{"formula": "Ba3MnSb2O6", "sg": "P-3m1", "xc": "HSE06", "electronic DOS in a window of about ±0.4 eV centered on the Fermi energy [states/eV per atom]": 0.154, "spin polarization near the Fermi level [%]": 28.28, "maximum atom-resolved spin moment [Bohr magnetons]": 4.223}
{"formula": "ZnIn4Ga5", "sg": "P1", "case": "Tl substituting for Ga (site 2 of 5), 1 in 15", "xc": "r²SCAN", "electronic DOS in a window of about ±0.4 eV centered on the Fermi energy [states/eV per atom]": 0.378}
{"formula": "Hf2S (dihafnium sulfide)", "sg": "P6_3/mmc", "case": "Fe replacing Hf, sublattice concentration 1/16", "xc": "HSE06", "electronic DOS in a window of about ±0.4 eV centered on the Fermi energy [states/eV per atom]": 0.239, "spin polarization near the Fermi level [%]": -7.06, "net spin magnetic moment per cell [Bohr magnetons]": 3.533, "maximum atom-resolved spin moment [Bohr magnetons]": 3.506}
{"formula": "BaPd4Bi2", "sg": "P4_2/mnm", "xc": "rMS-RPBEl", "electronic DOS in a window of about ±0.4 eV centered on the Fermi energy [states/eV per atom]": 0.559}
{"formula": "Y3MoC3", "sg": "Cmcm", "case": "neutral vacant C site (site 2 of 2), 28-atom simulation cell", "xc": "HSE06", "electronic DOS in a window of about ±0.4 eV centered on the Fermi energy [states/eV per atom]": 0.429}
{"formula": "Ta5Si3 (pentatantalum trisilicide)", "sg": "Fmmm", "case": "In replacing Ta (11-fold site), sublattice concentration 1/20", "xc": "TM", "electronic DOS in a window of about ±0.4 eV centered on the Fermi energy [states/eV per atom]": 0.356}
{"formula": "Ti9GeTe17", "sg": "R3m", "xc": "r2SCAN+rVV10", "electronic DOS in a window of about ±0.4 eV centered on the Fermi energy [states/eV per atom]": 0.437}
{"formula": "TaNi14Ga", "sg": "P4/mmm", "case": "Pd replacing Ni (site 1 of 5), sublattice concentration 1/28", "xc": "PBEsol", "electronic DOS in a window of about ±0.4 eV centered on the Fermi energy [states/eV per atom]": 1.366, "spin polarization near the Fermi level [%]": -32.69, "net spin magnetic moment per cell [Bohr magnetons]": 8.149, "maximum atom-resolved spin moment [Bohr magnetons]": 0.644}